First-principles data

Cd₃Zn₂SeTe₄ (Imm2), (100)-oriented surface, slab thickness = 8.8 Å; WC (remark: doubtful: it includes the strain energy of another functional's geometry); surface energy: 0.3 J/m²
RuRhTe4 (P21/c), (010) surface, 12.8 Å film; PBEsol; work function: 4.5 eV
Hf₂Ta₂C₃N (Pmmm), neutral Hf vacancy defect (VHf) (next to 4 C and 2 N), 32 atoms/cell; r2SCAN; density of states within about 0.4 eV of the Fermi level: 0.184 states/eV per atom
BaZnBiSb (I4/mmm); HSE06; density of states within about 0.2 eV of the Fermi level: 0.132 states/eV per atom
TiMo₂S₃Se₃ (Cm), two-dimensional (2D) nanosheet, 2-layer; HSE06+D3 (remark: doubtful); electron affinity: 5.5 eV
BaAgP (P6₃/mmc), (112̄0)-oriented surface, slab thickness = 6.6 Å; HSE06; computed smallest direct gap: 0.710 eV
In₂AlSb₃ (Pmmn), (001)-oriented surface, slab thickness = 10.5 Å; HISS; work function: 4.4 eV
YRh₂B₂C (I4/mmm), (100)-oriented surface, slab thickness = 5.6 Å; HSE06; density of states within about 0.2 eV of the Fermi level: 0.239 states/eV per atom